Calculated properties

formula, symmetry, case, functional, result, experimental value
CrMnSe2, P4/mmm, -, SevenNet-l3i5 (machine-learned potential), elastic constant C44 19.92 GPa; Poisson's ratio ν_H in the Hill approximation 0.249; longitudinal sound velocity v_l (polycrystalline) 3.622 km s⁻¹; polycrystalline shear wave velocity 2.094 km s⁻¹; elastic Debye temperature θ_D 259.0 K, -
tetragonal ordered KTa₀.₅Nb₀.₅O₃, #123, -, DFT (PBE), calculated bandgap energy 1.84 eV, KTa0.5Nb0.5O3 (alloy): band gap = 3.6 eV
orthorhombic Si₃CGe₂, #44, uniaxial strain ∥ [010]: -1%, GFN1-xTB (tight binding), mean atomic volume 18.1 A^3/atom, -
rhombohedral Ti₃C₂, #160, under biaxial strain of +3% in the (0001) plane, DFT (PBE), ε_⊥ (normal to the (0001) plane) -1.547 %, -